Within r2SCAN+rVV10, R-3m Pt3Te4(0001) on P-31m SrSb2O6(10-11) is found to have a shortest interatomic distance across the interface of 2.97 Å and an interface dipole (ID) of -0.617 eV.
a tetragonal HfH2(101)/tetragonal AgInTe2(001) Schottky contact was studied in r2SCAN+rVV10 with HSE06 band edges (remark: this method failed a lab check: a barrier's change between two metals on one substrate), where its Schottky barrier Φn equals 0.625 eV and its Schottky barrier Φp equals 0.172 eV.